Computed values

[HSE06 on r²SCAN geometries] amorphous Ga-Zn oxide (Ga:Zn = 1:5), Zn atom (bonded to 4 O; 3.78 Å from the defect) (the higher in coupling of 2 such) at an O vacancy (charge +2; the missing O was bonded to 1 Ga and 2 Zn; nearest metals Zn at 2.0 Å, Zn at 2.7 Å, Ga at 2.7 Å, Zn at 2.8 Å and Zn at 3.0 Å) (remark: such values missed their lab check; a learned potential made the glass; includes a lasting rearrangement of the glass): C_Q(⁶⁷Zn) = 16.5 MHz
[TASK on r²SCAN geometries] heavily antimony-doped GaN (P63mc, 6.25% of the nitrogen replaced, 2.7×10²¹ dopant atoms/cm³), periodic neutral impurities, r2SCAN lattice of the undoped host, spin-orbit coupling neglected (remark: not checked against measurements): ΔE_CBM (doped minus undoped, host cores aligned) = -0.145 eV, CBM spectral weight = 76 %, percentage contribution of antimony to the conduction band minimum (CBM) = 0.7 %
[r2SCAN meta-GGA] H interstitial defect near the HfO2–GaN(0001) interface, 1.0 Angstrom into the amorphous HfO2 layer from interface 1, the Ga-face (0001) GaN/HfO2 interface, +1 state bonded to 1 O, -1 state bonded to 2 Hf, Fermi level at the top of the GaN valence band, against H2 molecules (remark: one site in one model; the H stays a proton, with its electrons on the stack's own atoms; not checked against measurements): defect formation energy in charge state 0 = 1.60 eV
[r2SCAN meta-GGA] amorphous In-Ga mixed oxide with a molar In-to-Ga ratio of 1:1, O atom (bonded to 2 In and 1 Ga; 2.57 Å from the defect) at interstitial H (charge -1; as a hydroxyl; nearest metals Ga at 2.5 Å, In at 2.5 Å, In at 2.7 Å, In at 2.7 Å and In at 2.8 Å) (remark: not checked against measurements; a learned potential made the glass; it may ionize in a larger cell; metals trap two of the electrons, and in HSE06 such forms are almost never as stable as charge +1; includes a lasting rearrangement of the glass; without the cell's charged background, about 0.2 eV higher per unit of positive charge; with the core hole its sign may differ): O 1s binding energy shift in the initial-state approximation, relative to the O mean in the pristine film = -0.32 eV, initial-state O 1s core-level binding energy shift relative to the same atom in the defect-free structure = 0.24 eV
[r²SCAN+rVV10//rev-vdW-DF2] Cl adsorbed at the Ni termination of δ-Ni2Si(100) (b < a < c axis convention) in the presence of 5.7 pre-adsorbed CO per nm², periodic surface cell of 1.05 square nanometres (remark: the same calculation in rev-vdW-DF2 missed its lab check on clean surfaces): adsorption energy (negative values indicate binding) = -3.38 eV, ΔΔE_ads vs. clean surface (positive = weaker binding) = 0.31 eV
[r²SCAN+rVV10] OH-terminated α-cristobalite SiO2(101) bearing 4.9 single Si–OH groups per square nanometer, Cl atom (in CH3AlClO3; bonded to Al; accepting an H bond from O) of the adsorbed product of the step O-AlMeCl* + O3 → O-AlCl(CH2-OOOH)* (earlier: AlMe2Cl monomer binds at O-H and loses Me as CH4), adsorbed at an areal density of 0.61/nm² (remark: the product may have lower forms): length of the Cl–Al bond = 2.15 Å, H···A hydrogen-bond length (accepted from O) = 2.17 Å, z − z(top heavy atom of the adsorbate-free surface) = 1.9 Å
[r²SCAN with half a core hole] amorphous In-Ga mixed oxide with a molar In-to-Ga ratio of 1:2, O atom (neighbours Ga at 1.82 Å (which has 4 O), Ga at 2.07 Å (6 O), In at 2.12 Å (6 O)), pristine structure from quench run 2, 1 eV line broadening, absolute energy scale set by the measured peak of ZnO (remark: not checked against measurements; a learned potential made the glass): O K-edge absorption cross section at the 1st of 3 peaks = 0.77 Mb, σ_abs at O K-edge peak 2 of 3 = 1.04 Mb, O K-edge absorption cross section at the 3rd of 3 peaks = 1.09 Mb
[DD-PBE0 on HSE06 geometries] cubic In2O3, Ga–Zn complex (Ga_In–Zn_In), charge 0, spin 1/2, on the In site with 6 O at a mean 2.18 Å and the In site with 6 O at a mean 2.19 Å, about C1 symmetry, nucleus: O with 1 Ga at 1.97 Å and 2 In at 2.20 to 2.23 Å, 2.74 Å from the atom with the most spin (remark: a lower, rearranged state exists): isotropic ¹⁷O HFCC = -7.68 MHz, ¹⁷O anisotropic HFCC A_aniso (A∥ = A_iso + 2A_aniso) = -9.52 MHz, eQV_zz/h at the ¹⁷O nucleus = -2.54 MHz, local spin population from Voronoi analysis = 0.054 electrons
[r²SCAN+rVV10//rev-vdW-DF2] surface reaction Si3H8_ad → SiH3SiH2SiH2_ad + H_ad on Si-terminated TaSi2(10-12) in the presence of 6.5 coadsorbed I per nm², periodic surface cell of 1.53 square nanometres (remark: not checked against measurements; the surface itself rearranges; an adsorbed state may be short-lived; it may split as it lands; the search may have missed a lower arrangement of the layer): surface reaction energy ΔE, each adsorbate in its own cell = 1.07 eV
[r2SCAN meta-GGA] amorphous In-Ga-Zn oxide (In:Ga:Zn = 2:1:3), O atom (bonded to 2 In and 2 Zn; 2.33 Å from the defect) at an O vacancy holding one H (charge -1; as H on metal; the missing O was bonded to 2 In and 2 Zn; nearest metals Zn at 1.7 Å, In at 1.8 Å, Zn at 2.0 Å, In at 2.4 Å and In at 3.5 Å) (remark: such values missed their lab check; a learned potential made the glass; it may ionize in a larger cell; metals trap two of the electrons, and in HSE06 such forms are almost never as stable as charge +1): electric quadrupole coupling constant C_Q of the O-17 nucleus = 2.38 MHz, η (EFG) = 0.33
[PBEsol on HSE06 geometries] cubic GaAs, S–vacancy complex (S_As–v_Ga), charge -1, spin 1/2, about Cs symmetry, nucleus: S with 3 Ga at 2.37 Å, part of the defect, 3.93 Å from the atom with the most spin: CQ(³³S) = 19.2 MHz, local spin population from Voronoi analysis = 0.005 electrons
[r²SCAN+rVV10] interstitial hydrogen near the interface between amorphous Al2O3 and monolayer MoS2, distance to interface 1 = 6.5 Å, in a-Al2O3, CN(O) = 1 at q = +1, CN(Al) = 2 at q = -1 (remark: one site in one model; shallow levels aren't counted): thermodynamically stable charge state over the entire 1L-MoS2 band gap = 1 e
[harmonic transition-state theory on optB88-vdW//rev-vdW-DF2] reaction AlH(N(CH3)2)2* → AlH(N(CH3)2)* + N(CH3)2* on Al/Cu-terminated θ-CuAl2(101) (remark: the same calculation in rev-vdW-DF2 missed its lab check on barriers): 200 °C forward rate constant, log10(k/s⁻¹) = 8.1, 300 °C forward rate constant, log10(k/s⁻¹) = 9.1, 400 °C forward rate constant, log10(k/s⁻¹) = 9.9, common logarithm of the rate constant of the back reaction in s⁻¹ per site, at 300 °C and unit coverages = 10.1, base-10 logarithm of the reactive sticking coefficient at 300 °C = 0.0
[rev-vdW-DF2] atomic Ru adsorbed on Ru(0001) precovered with 3.9 CO per nm², periodic surface cell of 1.02 square nanometres (remark: this method missed its lab check on clean surfaces): formation energy with solid elemental Ru as reference = 1.47 eV, ΔΔE_ads vs. clean surface (positive = weaker binding) = 0.13 eV
[r2SCAN meta-GGA] IrO2 in P4_2/mnm, N at an interstitial site, host O forced off its site and replaced there by N, exposed to 1 bar N2 gas, compound formation suppressed (remark: not checked against measurements): log₁₀ solubility of N (N/host atomic ratio) at 100 °C = -59.8, log₁₀ solubility of N (N/host atomic ratio) at 400 °C = -35.2, log₁₀ solubility of N (N/host atomic ratio) at 800 °C = -23.8
[ωB97X-D3(BJ)] gas-phase reaction MoCp2 + Si(OOH)(OSiH3)3 → MoH(OOSi(OSiH3)3)Cp2, second reactant: a molecular model of a hydroperoxide; surface modeled: silica: q_Hirshfeld(Mo) in the product = 0.48 e